Crystal  Symmetry  System  Theory  Electron affinity χ [eV]
Ag2InGaS4  I-4  (102) surface, ending in S over Ag2InGaS3, from the bulk band edges  r²SCAN  4.8
zirconium selenite(001) surface  No. 14  Se (out of SeO) termination above O, O (out of SeO), O, Zr, O, SeO, O, O, SeO and O, from the bulk band edges  HSE  2.1
Ca4Mn2O7(001) surface  No. 64  O termination above Ca2MnO2, from the bulk band edges  r2SCAN+U  2.5
Cs2TlBr5(101) surface  No. 62  CsTlBr termination above Br, from the bulk band edges  r2SCAN+rVV10  4.7
stannite Ag2CdSnSe4(001) surface  -  half a layer of Ag termination above 2 Se, from the bulk band edges  HSE  4.8
CuInTe2  I-42d  (001) surface, ending in half a plane of Te over CuIn, from the bulk band edges  HSE  3.7
AgAlTeSe(110) surface  No. 24  AgAlTe2 termination above Se, from the bulk band edges  HSE  4.0
Ag3In2(PO4)3(010) surface  No. 15  half a layer of Ag4O4 termination above 2 O, from the bulk band edges  r²SCAN  4.9
Ba2InSn(10-1) surface  No. 11  2 Ba termination above InSn, from the bulk band edges  r²SCAN  2.1
orthorhombic inverse perovskite Sr3SiO(100) surface  -  2 Sr termination above Si, from the bulk band edges  r2SCAN+rVV10  1.4
Lu4Zr3O12  P1  (1-32) surface, ending in Lu4Zr3O11 over O, from the bulk band edges  r²SCAN  1.1
Sr3Al2Bi4(100) surface  No. 15  Al termination above Bi, from the bulk band edges  r2SCAN+rVV10  3.4
C9H9ClCuN5  P-1  (111) surface, ending in H over CHCl, from the bulk band edges  HSE  2.9
InMoO4(010) surface  No. 65  O termination above InMoO2, from the bulk band edges  HSE  4.5
Zn2GeSiP4  I-4  (110) surface, ending in ZnGeP2 over ZnSiP2, from the bulk band edges  HSE  3.9
CaLaPS(11-20) surface  No. 160  CaLaPS termination above CaLaPS, from the bulk band edges  HSE  3.0
Ge5Te4S(010) surface  No. 44  Ge termination above Te, from the bulk band edges  HSE  3.9
NaCu2(SeO4)2(OH)2  C2/m  (20-1) surface, ending in O over O, Se and H, from the bulk band edges  r²SCAN  7.9
HgCd7Te8  F-43m  (110) surface, ending in Cd4Te4 over HgCd3Te4, from the bulk band edges  HSE  4.4
Ge2Se3S(20-1) surface  No. 8  Se termination above Se and 2 Ge, from the bulk band edges  r2SCAN+rVV10  4.6
PbNiF6(01-12) surface  No. 148  F termination above 2 F, from the bulk band edges  r2SCAN+U  7.5
cubic trizinc dinitride(110) surface  -  Zn2N termination above Zn2N2, from the bulk band edges  HSE  3.5
Bi6SnTe10(0001) surface  No. 166  Te termination above Bi, Te, Bi, Te, Te, Bi, Te and Sn, from the bulk band edges  r2SCAN+rVV10  4.5
C9H7BrCuN3O2  P-1  (111) surface, ending in CNH2Br over CuC4N2H, from the bulk band edges  r2SCAN+rVV10  3.4
Sr2Bi2O5(100) surface  No. 62  O termination above Bi, from the bulk band edges  HSE  2.4
Ti3SnO8(011) surface  No. 71  2 O termination above 2 Ti, from the bulk band edges  HSE  5.2
GaAl3Sb4  P-43m  (100) surface, ending in half a plane of Al over 2 Sb, from the bulk band edges  r2SCAN+rVV10  3.8
Ca2Ge3O8(31-1) surface  No. 12  2 O termination above Ge, from the bulk band edges  HSE  2.9
Cu2In2Se3S(20-1) surface  No. 5  Se termination above In, from the bulk band edges  HSE  4.8
HgBeS2(101) surface  No. 122  half a layer of S termination above Hg, from the bulk band edges  HSE  4.5
PbZrO4  I41/a  (001) surface, ending in 2 O over PbZr, from the bulk band edges  r²SCAN  5.3
Al5C3N(10-10) surface  No. 186  Al3CN termination above Al4C4, from the bulk band edges  HSE  2.9